Simulation summary

Cu1 Fe1 Ga2 Hf2 Ir2 (space group P-4m2, tetragonal)
functional: HSEsol
electronic DOS in a window of about ±0.4 eV centered on the Fermi energy: 0.282 states/eV per atom
spin polarization near E_F: 16.16 %
largest single-site spin moment (m_max): 1.080 μB

Hf1 Pd1 Zr2 (space group P4/mmm, tetragonal)
functional: r²SCAN
electronic DOS in a window of about ±0.4 eV centered on the Fermi energy: 0.909 states/eV per atom

Hf3Zr3MnSn2 (space group P31m)
functional: GGA-PBEsol
electronic DOS in a window of about ±0.4 eV centered on the Fermi energy: 0.992 states/eV per atom

ordered In0.75Ga0.25As (space group Pm-3m, cubic)
functional: rSCAN
electronic DOS in a window of about ±0.4 eV centered on the Fermi energy: 0.474 states/eV per atom

Sr2IrRh4Sb3 (space group P-4m2), neutral Sb vacancy (5-fold site), 30-atom cell
functional: r²SCAN
electronic DOS in a window of about ±0.4 eV centered on the Fermi energy: 0.640 states/eV per atom

Fe3 Ir1 Sc2 (space group P6_3/mmc, hexagonal), chromium substituting for iron (Cr_Fe), substitution level 1/18
functional: r²SCAN
remark: doubtful
electronic DOS in a window of about ±0.4 eV centered on the Fermi energy: 0.866 states/eV per atom
spin polarization near E_F: -2.71 %
net μ_spin per cell: 3.57 μB
largest single-site spin moment (m_max): 2.722 μB

Al1 N2 Ti1 (space group I-42d, tetragonal), zinc substituting for aluminum (Zn_Al), substitution level 1/8
functional: DFT-LDA
electronic DOS in a window of about ±0.4 eV centered on the Fermi energy: 0.490 states/eV per atom

Ge1 Ni3 Pd2 Si3 (space group Amm2, orthorhombic), neutral vacant germanium site (Va_Ge), supercell of 36 atoms
functional: r²SCAN
electronic DOS in a window of about ±0.4 eV centered on the Fermi energy: 0.359 states/eV per atom

C5 Nb1 Ta3 V1 (space group R3m, rhombohedral), neutral vanadium-on-niobium antisite, supercell of 40 atoms
functional: HSE
electronic DOS in a window of about ±0.4 eV centered on the Fermi energy: 0.307 states/eV per atom

rhombohedral perovskite LaCuO3
functional: GGA-PBEsol
electronic DOS in a window of about ±0.4 eV centered on the Fermi energy: 0.267 states/eV per atom

In1 La2 Pd3 Si4 (space group P-4m2, tetragonal), copper substituting for palladium (Cu_Pd) (5-fold site), substitution level 1/12
functional: GGA-PBEsol
electronic DOS in a window of about ±0.4 eV centered on the Fermi energy: 0.331 states/eV per atom

Ge7C5 (space group Cm), Al substituting for Ge (site 5 of 7), 1 in 21
functional: vdW-DF3-opt2
electronic DOS in a window of about ±0.4 eV centered on the Fermi energy: 0.115 states/eV per atom